Simulation summary

Q: What does PBEsol ΔSCF on r2SCAN geometries give for the (Nb_Sn + N_O) complex in rutile SnO₂ in P4₂/mnm, tetragonal (charge 0, atom: Sn with 5 O at 2.05 to 2.08 Å and 1 N at 2.08 Å, 2.1 Å from the defect) (remark: such values missed their lab check, which had only other elements)?
A: The Sn 3d core-level binding energy shift from the defect-free crystal is -0.20 eV.